Simulation summary

Compound  Space group  System  Theory  Result
AuInPd2  Pmm2  -  DFT (r2SCAN)  average DOS within approximately ±0.2 eV of the Fermi level 0.346 states/eV per atom; mean Fermi speed 7.378 10⁵ m/s; directionally averaged bare plasma frequency 6.129 eV; directionally averaged resistivity–mean free path product 11.80 10⁻¹⁶ Ω m²
ordered Sn0.5Ge0.25Si0.25  Pmm2  uniaxial [010] strain of -0.75%  DFT (r2SCAN)  average DOS within approximately ±0.2 eV of the Fermi level 0.036 states/eV per atom; elastic strain energy 0.538 meV atom⁻¹; tension-positive uniaxial stress -0.734 GPa
Y2RuMg  P4/mmm  -  DFT (r2SCAN)  average DOS within approximately ±0.2 eV of the Fermi level 0.591 states/eV per atom; mean Fermi speed 3.785 10⁵ m/s; directionally averaged bare plasma frequency 3.715 eV; ab-plane unscreened plasma frequency 3.282 eV; c-axis Drude plasma frequency 4.457 eV; directionally averaged resistivity–mean free path product 18.07 10⁻¹⁶ Ω m²
Sr2BaAl  P4mm  -  vdW-DF  average DOS within approximately ±0.2 eV of the Fermi level 0.938 states/eV per atom; mean Fermi speed 3.014 10⁵ m/s; GH 8.80 GPa; E_Hill 22.91 GPa; elastic tensor component C11 33.23 GPa; elastic tensor component C12 10.36 GPa